crystal & symmetry & system & method & remark & density of states within about 0.4 eV of the Fermi energy [states/eV per atom] \\
\hline
trigonal NbWS3Te & P3m1, no. 156 & neutral W_Nb center, 24 atoms per supercell & PBE+D3(BJ) & doubtful & 0.424 \\
monoclinic ordered W0.75Mo0.25Ge0.25Si1.75 & Pm, no. 6 & Al_Si center (site 6 of 7), doped with 7.14% aluminum & DFT (r2SCAN) & - & 0.206 \\
cubic Zr4Co7Ge6 & Im-3m, no. 229 & - & revPBE & - & 0.534 \\
trigonal NbWS2Se2 & P3m1, no. 156 & - & PBE+D3(BJ) & - & 0.385 \\
HfTi2N3 & I4/mmm & O substituting for N (next to 4 Hf and 2 Ti), 1 in 15 & DFT (r2SCAN) & - & 0.379 \\
trigonal CSi3 & P3m1, no. 156 & (0001) biaxial strain, ε_∥ = -0.5% & GFN1-xTB (tight binding) & - & 0.356 \\
monoclinic ordered Hf0.6Zr0.4N & C2/m, no. 12 & Sn_Zr center, 1-in-6 replacement & DFT (r2SCAN) & - & 0.277 \\
trigonal PdTeSe & P3m1, no. 156 & P_Se center, doped with 11.1% phosphorus & DFT (PBEsol) & - & 0.432 \\
tetragonal MgSc2Ga2 & P4/mbm, no. 127 & - & DFT (r2SCAN) & - & 0.635 \\
CdAg & P4/mmm & - & vdW-DF-C09 & - & 0.248 \\
orthorhombic MgZr3Si4 & Imm2, no. 44 & - & DFT (PBE) & - & 0.377 \\
4H-Ag & P63/mmc & - & DFT (PBE) & doubtful & 0.263 \\
orthorhombic ordered In0.25Al0.125Ga0.625 & Fmmm, no. 69 & - & DFT (PBE) & - & 0.417 \\
orthorhombic Ta2NbMoCo12 & Imm2, no. 44 & - & WC & doubtful: the average over energy may be far from the value at the Fermi level itself, and can even change the other way & 1.042 \\
orthorhombic ordered Hf0.25Ti0.75N & Cmmm, no. 65 & O_N center (next to 1 Hf and 5 Ti), doped with 25% oxygen & DFT (LDA) & - & 0.379 \\
cubic Cs2TaCl6 & Fm-3m, no. 225 & Nb_Ta center, 1-in-4 replacement & DFT (r2SCAN) & doubtful: the average over energy may be far from the value at the Fermi level itself, and can even change the other way & 0.556 \\